barium iodate (Cm); optB86b-vdW; energy above competing phases: 41 meV/atom
Hf5SbTe4 (Amm2); rev-vdW-DF2; energy above competing phases: 21 meV/atom
NaCaAs (Pnma); r²SCAN+rVV10; energy above competing phases: -29 meV/atom
Hg2GeS4 (I-42m); r2SCAN meta-GGA; energy above competing phases: 11 meV/atom
AgMoO2(AsO4) (Pnma); r2SCAN meta-GGA; energy above competing phases: 7 meV/atom
Tl2Se3Cl2 (P2); r²SCAN+rVV10; energy above competing phases: 40 meV/atom
rubidium hexafluoroantimonate (R-3); r2SCAN meta-GGA; energy above competing phases: -272 meV/atom
ThZr(CN2)N2 (R3m); r2SCAN meta-GGA; energy above competing phases: 20 meV/atom